At the AMSET without the carriers' screening of phonons (r²SCAN's bands fitted to HSE06's, with spin-orbit coupling) level, chalcopyrite ZnSiAs2 in I-42d shows a peak power factor with electrons at 600 K by AMSET of 77.1 μW/(cm K²), a Seebeck coefficient with 10¹⁹ electrons per cm³ at 600 K by AMSET of -386 μV/K, a peak figure of merit with electrons at 600 K for an assumed lattice of 1.61, a mobility of electrons at 600 K by AMSET along the second-best axis of 201 cm²/(V s), a rate at which polar phonons scatter electrons in the pure crystal at 600 K of 23.0 per ps and a share of polar phonons in the pure crystal's scattering of electrons at 600 K of 90 %.